Calculated properties

Within vdW-DF-cx, HfCoSi3 in Cmmm is found to have a DOS near EF (about ±0.2 eV) of 0.278 states/eV per atom.
Within r2SCAN, the (110) surface of RhCu in I41/amd (11.7 Å film) is found to have a DOS near EF (about ±0.2 eV) of 1.231 states/eV per atom.
Al5Co4V in P4/mmm, tetragonal was studied in r2SCAN, where its DOS near EF (about ±0.2 eV) equals 0.414 states/eV per atom.
Within r2SCAN, the (110) MgRh5Ti4 surface in P4/mmm, tetragonal (8.8 Å film) is found to have a DOS near EF (about ±0.2 eV) of 0.514 states/eV per atom.
Within r2SCAN, the (11-20) Fe3MnNi surface in R3m, rhombohedral (4.8 Å film) is found to have a DOS near EF (about ±0.2 eV) of 0.779 states/eV per atom, a degree of spin polarisation around EF of -48.84 % and a maximum site-projected spin moment of 3.789 μB.
A (110)-oriented slab of AuCaPtSr (about 8 Å thick, with Pd for the outermost Au) was studied in LDA (remark: doubtful), where its DOS near EF (about ±0.2 eV) equals 0.308 states/eV per atom.
Within HISS, the (110) CuOSc3 surface in Cmcm, orthorhombic (9.4 Å film) is found to have a DOS near EF (about ±0.2 eV) of 0.612 states/eV per atom.
Within LDA, C2N2Ti3V in C2/m, monoclinic is found to have a DOS near EF (about ±0.2 eV) of 0.468 states/eV per atom.
CPZr3 in Cmcm, orthorhombic was studied in r2SCAN, where its DOS near EF (about ±0.2 eV) equals 0.386 states/eV per atom.
the (100) Au2BaSbSn surface in I-4m2, tetragonal (7.1 Å film) was studied in r2SCAN, where its DOS near EF (about ±0.2 eV) equals 0.502 states/eV per atom.
Within r²SCAN+D3(BJ), the (11-20) MgOSc2 surface in R3m, rhombohedral (8.0 Å film) is found to have a DOS near EF (about ±0.2 eV) of 0.863 states/eV per atom.
Within LDA, ScIrAl2 in Cmcm is found to have a DOS near EF (about ±0.2 eV) of 0.590 states/eV per atom.
the (110) Cu5Rh2 surface in C2/c, monoclinic (8.3 Å film) was studied in mBEEF, where its DOS near EF (about ±0.2 eV) equals 0.924 states/eV per atom.
the (10-11) Ag4Au surface in R-3m, rhombohedral (7.4 Å film) was studied in PBEsol, where its DOS near EF (about ±0.2 eV) equals 0.276 states/eV per atom.
A (10-11)-oriented slab of TaTi2 (about 9 Å thick, with Zr for the outermost Ti) was studied in PBEsol, where its DOS near EF (about ±0.2 eV) equals 1.553 states/eV per atom.
The (111) surface of K2VBr6 in Fm-3m (5.9 Å film) was studied in PBEsol, where its DOS near EF (about ±0.2 eV) equals 0.726 states/eV per atom, its degree of spin polarisation around EF equals 100 % and its maximum site-projected spin moment equals 1.053 μB.
Within HISS, the (10-11) Ir3Sn4 surface in R-3m, rhombohedral (10.7 Å film) (remark: doubtful) is found to have a DOS near EF (about ±0.2 eV) of 0.394 states/eV per atom.
Within HSE06, the (0001) Ir2Pt surface in P-3m1, trigonal (6.7 Å film) is found to have a DOS near EF (about ±0.2 eV) of 1.112 states/eV per atom.
Within HSEsol, the (100) InNb8 surface in I4/mmm, tetragonal (19.7 Å film) is found to have a DOS near EF (about ±0.2 eV) of 0.827 states/eV per atom.
the (11-20) CoRh4 surface in R-3m, rhombohedral (6.6 Å film) was studied in r²SCAN+rVV10, where its DOS near EF (about ±0.2 eV) equals 1.171 states/eV per atom, its degree of spin polarisation around EF equals -7.45 % and its maximum site-projected spin moment equals 2.250 μB.
Within HISS, Y2IrIn in P4/mmm (remark: doubtful) is found to have a DOS near EF (about ±0.2 eV) of 0.471 states/eV per atom.
Within HSE06, the (100) Co2PdTi2 surface in P4/mbm, tetragonal (13.5 Å film) is found to have a DOS near EF (about ±0.2 eV) of 0.584 states/eV per atom.
Within LDA (VWN), the (100) CoMn surface in Pmma, orthorhombic (11.6 Å film) is found to have a DOS near EF (about ±0.2 eV) of 1.298 states/eV per atom.
Within r2SCAN, the (001) Al3Mo5 surface in I4/mcm, tetragonal (6.6 Å film) is found to have a DOS near EF (about ±0.2 eV) of 0.717 states/eV per atom.